Calculated properties

* ordered Ge1.5Sn1.5N4 (C2, no. 5): MACE-MPA-0 (machine-learned potential) ΔHf 0.1 eV per atom
* alpha-lanthanum carbide (1 1 0) surface, 14.0 Å thick: r²SCAN electronic DOS in a window of about ±0.2 eV centered on the Fermi energy 0.310 states/eV per atom
* titanium iridium silicide Ti3IrSi4 (Pm, no. 6), bismuth-for-silicon substitution (site 4 of 4), 25% Bi doping: optB86b-vdW electronic DOS in a window of about ±0.4 eV centered on the Fermi energy 0.638 states/eV per atom
* rutile SnO2 (P42/mnm), (110) surface, 6.8 Å film: PBEsol electron affinity 6.5 eV; vs measured: SnO2 (P42/mnm): electron affinity 4.5 eV